Calculated properties

KIrS2 (P-3m1), lattice parameters set to KIrSe2 values by PBEsol0 -> calculated smallest direct gap 3.138 eV
InAg (P63/mmc) by r2SCAN (remark: without LO-TO splitting) -> top optical phonon 171 cm-1